HSE06 band edges on the r²SCAN+rVV10 line-up gives a shorted metal-ferroelectric-metal structure of Pca2_1 Hf0.5Zr0.5O2(001) with Ti-terminated TiN(111) as top and bottom electrodes (cation-ordered alloy, 8 cation planes thick, rocksalt TiN coherently strained to the film, sharp interfaces, no domain walls, P with respect to cubic fluorite, oxygen excess of 1/6 per outermost cation at the upper interface, P toward that interface) (remark: this method missed its lab check; sensitive to spin) an n-type SBH (polarization away from the interface) of 1.30 eV, a conduction-band offset from the electrode Fermi level (P toward the interface) of 1.27 eV, a hole Schottky barrier height with polarization pointing away from the interface of 4.46 eV and a hole Schottky barrier height with polarization pointing toward the interface of 4.49 eV.